Calculations on C49 titanium disilicide (+4.5% uniaxial deformation along [001], cell otherwise fixed) with DFT-HSE06 yield a theoretical band gap E<sub>g</sub> of 0.00 eV. In experiments on unstrained TiSi2 (C49, Cmcm), the band gap is 0 eV (metallic, no gap).
Calculations on MgGeP<sub>2</sub>O<sub>8</sub> [C2/m, No. 12] (-2% strain applied along the [001] axis) with DFT-r2SCAN yield a longest Mg bond length in the first coordination shell of 2.180 angstrom and a mean lateral strain ε<sub>lat</sub> of 0.221 %.